DFT results

compound, symmetry, system, theory, remark, result
TaNb2Au6, R-3m, -, DFT-PBEsol, -, density of states within about 0.2 eV of the Fermi energy 0.294 states/eV per atom
TaNb2TiN4, No. 156, on the lattice of TaNb2VN4, N12, -, density of states within about 0.2 eV of the Fermi energy 0.358 states/eV per atom
VAu3, P4/mmm, -, mBEEF, not the ground state; doubtful, density of states within about 0.2 eV of the Fermi energy 0.797 states/eV per atom; average Fermi velocity 4.197 10⁵ m/s
RuCuAl6, Cmmm, -, rSCAN, -, density of states within about 0.2 eV of the Fermi energy 0.362 states/eV per atom
RbIn2, No. 74, on the lattice of CsIn2, DFT-HSE06, -, density of states within about 0.2 eV of the Fermi energy 0.633 states/eV per atom
Ir2RhCu, No. 25, on the lattice of Ir2RhPt, DFT (LDA), -, density of states within about 0.2 eV of the Fermi energy 1.139 states/eV per atom; average Fermi velocity 3.182 10⁵ m/s
Ti2Co, No. 140, -, TPSS, -, density of states within about 0.2 eV of the Fermi energy 1.260 states/eV per atom
Ti3RuAg4, No. 123, on the lattice of Ti3RuPd4, DFT-r2SCAN, -, density of states within about 0.2 eV of the Fermi energy 0.608 states/eV per atom; maximum local spin moment 0.706 Bohr magnetons
Ag3AsSe4, No. 215, -0.8% biaxial strain in the (111) plane, DFT-PBEsol, doubtful, density of states within about 0.2 eV of the Fermi energy 0.472 states/eV per atom
La2ZnGa, No. 123, -, rSCAN, -, density of states within about 0.2 eV of the Fermi energy 0.932 states/eV per atom; average Fermi velocity 2.941 10⁵ m/s
MgLaAg2Cu2, P-3m1, on the lattice of MgLaAg2Zn2, r2SCAN+D3(BJ), -, density of states within about 0.2 eV of the Fermi energy 0.402 states/eV per atom
SnMoS4, No. 8, -, r2SCAN+rVV10, -, density of states within about 0.2 eV of the Fermi energy 0.291 states/eV per atom
FeAgNi, No. 107, -, MN15-L, -, density of states within about 0.2 eV of the Fermi energy 0.831 states/eV per atom; average Fermi velocity 3.550 10⁵ m/s; spin polarisation near the Fermi level -67.61 %; maximum local spin moment 3.214 Bohr magnetons
Ti4Al, No. 87, -, DFT-PBEsol, -, "density of states within about 0.2 eV of the Fermi energy 1.328 states/eV per atom; directionally averaged bare plasma frequency 2.984 eV; ħω_p,ab 3.085 eV; ω_p ∥ c 2.772 eV; ρ_0λ averaged over transport directions 11.13 10⁻¹⁶ Ω m²; product of resistivity and electron mean free path in the ab plane 10.50 10⁻¹⁶ Ω m²"
La2AgC, No. 166, on the lattice of Y2AgC, mBEEF, -, density of states within about 0.2 eV of the Fermi energy 0.744 states/eV per atom; average Fermi velocity 2.971 10⁵ m/s
Ca2PdCuP2, P-6m2, -, DFT-r2SCAN, -, density of states within about 0.2 eV of the Fermi energy 0.199 states/eV per atom; shear modulus (VRH average) 41.85 GPa; Young's modulus E in the Hill approximation 107.6 GPa; elastic tensor component C11 176.2 GPa; elastic tensor component C12 94.80 GPa; elastic tensor component C13 36.03 GPa